First-principles data

Compound  Space group  System  Theory  Remark  E$_{surf}$ [J/m²]  measured
WAs$_2$  No. 12  (1 0 0) face, film thickness 16.0 Å  DFT (PBEsol)  doubtful: it includes the strain energy of another functional's geometry  1.36  -
In$_2$CTe  No. 160  (11-20) face, film thickness 7.9 Å  PBEsol+D3(BJ)  doubtful: it includes the strain energy of another functional's geometry  0.83  -
GaIn$_2$AsSb$_2$  No. 44  (0 1 0) face, film thickness 13.5 Å  RPBE  -  0.33  -
monoclinic AlGaO$_3$  -  (1 0 0) face, film thickness 17.7 Å  DFT (PBE)  -  0.64  -
L12 FePd$_3$  No. 221  (1 1 1) face, film thickness 4.5 Å  MACE-MPA-0 (machine-learned potential)  -  1.38  -
BiLaSr  No. 139  (1 0 0) face, film thickness 4.9 Å  PET-OMat-S (machine-learned potential)  -  0.50  -
AlInSb$_2$  No. 160  (11-20) face, film thickness 11.2 Å  DFT (LDA)  doubtful: it includes the strain energy of another functional's geometry  0.59  -
Ga$_3$In$_2$P$_5$  No. 160  (11-20) face, film thickness 4.0 Å  rSCAN  doubtful: it includes the strain energy of another functional's geometry  0.60  -
Ti$_2$O$_3$  No. 167  (0001) face, film thickness 6.9 Å  PET-OMat-S (machine-learned potential)  -  1.22  -
monoclinic ZrO$_2$  No. 14  (0 0 1) face, film thickness 5.3 Å  rigid-ion Morse (force field)  -  2.24  ZrO2 (monoclinic, P21/c): mean surface energy 1.9 J/m² (surface enthalpy, derived from calorimetric data)
Ti$_2$NP  No. 166  (11-20) face, film thickness 9.5 Å  PET-OMAD-S (machine-learned potential)  -  1.86  -
V$_4$ScN$_5$  No. 123  (1 0 1) face, film thickness 5.6 Å  DFT (PBE)  doubtful: the cells may differ in a second way, such as a distortion that only some of them made, so their differences needn't come from the stated change  1.42  -
BaGe$_3$  No. 194  (10-11) face, film thickness 7.7 Å  DFT (PBE)  doubtful: it includes the strain energy of another functional's geometry  0.39  -
NbMo  Cmmm  (010) surface, 18.4 Å film  DFT (PBE)  -  2.44  -
SnGeS2  Cm  (010) surface, 5.9 Å film  vdW-DF2  doubtful: it includes the strain energy of another functional's geometry  0.40  -
MoMn  Cmmm  (010) surface, 12.7 Å film  MACE-MPA-0 (machine-learned potential)  -  2.58  -